Simulation summary

tungsten mononitride (No. 221), Cl at a vacancy trap on the N sublattice, Cl coordinated by 4 W and 8 N by DFT (r2SCAN) → shortest chlorine-tungsten distance 2.32 angstrom, shortest chlorine-nitrogen distance 2.90 angstrom, d(Cl–V_N) with the vacancy at the nearest ideal N site 0.00 angstrom